Si(100)-(2×1), with one H on each dimer atom, surface Si atom (bonded to 3 Si, and to O of the adsorbate; level with the adsorbate-free surface's top heavy atom) beside reacted benzaldehyde (turned into C7H7O (with H from the slab, on Si)), coverage 0.85 per nm² by r²SCAN+rVV10 (remark: other products may be lower) -> shortest bond length Si-Si 2.36 Å, longest bond length Si-Si 2.40 Å, bond length Si-O (to the adsorbate) 1.65 Å
Zn at the (11-22)[1-100] symmetric tilt boundary in hexagonal close-packed Ru, substituting for Ru, 4.23 solute atoms per nm² by LAK + Landauer transport (remark: the same calculation in r2SCAN missed its lab check on pure metals' clean boundaries; may not be converged) -> specific resistance added to the clean boundary's 0.238 fΩ m², specific resistance 0.631 fΩ m², mean electron reflection probability 51.5 %, Landauer conductance per area 0.8167 ×10¹⁵ S/m²
amorphous InGaZnO4 of low density (5.53 g/cm³), Ga atom (bonded to 4 O; 3.64 Å from the defect) at interstitial H (charge -1; as H on metal; nearest metals Zn at 1.6 Å, Zn at 1.7 Å, In at 2.3 Å, Ga at 3.3 Å and Zn at 3.5 Å) by LAK on r²SCAN geometries (remark: such values missed their lab check; a learned potential made the glass; usually not the lowest form at this charge) -> quadrupole coupling C_Q of ⁷¹Ga 14.5 MHz
atomic Cl adsorbed on fluorinated α-Al2O3(1-102), with 8.2 terminal F and 8.2 bridging F per nm², coverage 0.82 per nm² by RPBE-D3//r²SCAN+rVV10 (remark: not checked against measurements; the surface is metastable, as it has a lower form; a bond of the surface opens) -> adsorption energy (negative if bound) -0.67 eV, adsorption energy (against half a free Cl2 molecule) 0.62 eV
alpha-quartz SiO2 (P3221, no. 154), carbon at the silicon position adjacent to boron at the silicon position (C_Si–B_Si), charge 0, C1 symmetry, local vibrational mode: the highest of 6, mainly a stretch of O-C by r2SCAN -> share of the mode's kinetic energy (on the defect's C) 0.64, share of the mode's kinetic energy (on an O 1.20 Å from the defect's C) 0.35, angle of the motion from the c axis (for the defect's C) 56 degrees
monoclinic HfO2, calcium at the hafnium position (Ca_Hf), charge -2, atom: O with 2 Hf at 1.96 to 2.04 Å and 1 Ca at 2.21 Å, 2.2 Å from the defect by r2SCAN -> Bader charge of O (ground state) -1.28 e, change in the Bader charge of O (from the perfect crystal) 0.01 e